With LC-ωPBE, we obtain for Si dangling bond back-bonded to one Ge, one O and one Si near the interface of HfO₂/SiO₂ on Si₀.₇₅Ge₀.₂₅(001) pseudomorphically strained to Si (0.6 Å into the Si0.75Ge0.25 from interface 1, the upper (001) face of Si0.75Ge0.25 against SiO2, total charge 0, reaction: Si• + H2O → Si-OH + H) (remark: one path at one site in one model; the released atom ends up bonded, not free; an end point may not be fully relaxed; the path dips below its start; not checked against measurements) an E_IS − E(DB⁰) − E(H₂O, gas) of 0.07 eV.